DFT results

Compound	Space group	Case	Method	Remark	Surface energy γ [J m⁻²]
MgAl2Te4	Aem2	(111) surface	r²SCAN+rVV10	-	0.5
Co5Ge	P-3m1	(10-10) surface	r2SCAN meta-GGA	-	2.3
LaLuB2O6	P-1	(01-1) surface	r2SCAN meta-GGA	-	1.1
rhombohedral CaZnHf2O6	#148	(0001) face	r2SCAN meta-GGA	-	0.5
orthorhombic Zn6In5GaAs6Te6	#25	(232) face	r²SCAN+rVV10	-	0.6
AgAl2F7	P-1	(110) surface	r2SCAN meta-GGA	-	0.6
rhombohedral Tl3AsSe3	#160	(10-11) face	r²SCAN+rVV10	-	0.3
rhombohedral Al3MoO6	#155	(01-12) face	r²SCAN+U	-	2.1
orthorhombic LaTi3TaN5	#59	(106) face	GGA-PBEsol	-	1.3
monoclinic Ba10Au3I17	#11	(015) face	r²SCAN+rVV10	-	0.4
tetragonal Zn3P2S8	#118	(110) face	r2SCAN meta-GGA	may be polar	0.4
orthorhombic K2PdHg2	#64	(101) face	r²SCAN+rVV10	-	0.4
Ti3Te2O12	R-3	(11-23) surface	r2SCAN meta-GGA	-	0.9
V2ReN3	P-6m2	(20-21) surface	r2SCAN meta-GGA	-	1.7
Hf26N35	C2/m	(001) surface	r2SCAN meta-GGA	-	1.4
triclinic NaSr7Ir4Ta4O24	#1	(010) face	r2SCAN meta-GGA	-	1.4
orthorhombic Eu3GaO	#74	(031) face	r2SCAN meta-GGA	-	0.8
orthorhombic Er2RhSi3	#20	(011) face	r²SCAN+rVV10	-	1.6
monoclinic Ca2Bi2O7	#15	(11-1) face	r2SCAN meta-GGA	may be polar	1.0
SrBe2WN4	P31c	(10-10) surface	r2SCAN meta-GGA	-	1.0
monoclinic Na2Zr7N10	#12	(001) face	r2SCAN meta-GGA	-	1.0
rhombohedral KAlSi3CS6	#160	(20-25) face	r²SCAN+rVV10	may be polar	0.8
orthorhombic MgInPTe	#31	(010) face	r²SCAN+rVV10	-	0.6
monoclinic W24N47Cl	#5	(11-1) face	r2SCAN meta-GGA	may be polar	1.5
orthorhombic WNiB	#62	(112) face, no spin	GGA-PBEsol	-	3.3
VFePt2	P4/mmm	(101) surface	r2SCAN meta-GGA	-	2.2
Hf4CuAu3	Pmm2	(120) surface	GGA-PBEsol	-	1.9
hexagonal CuBe3AlO5	#186	(11-20) face	r²SCAN+U	-	1.5
monoclinic SrNdScGeO6	#7	(100) face	r2SCAN meta-GGA	-	1.4
orthorhombic SnO(SO4)	#62	(010) face	r2SCAN meta-GGA	-	0.5
rhombohedral Zr4W3Re5	#166	(11-23) face	GGA-PBEsol	-	3.2
tetragonal SrCaHf2O6	#105	(100) face	r²SCAN+rVV10	-	1.5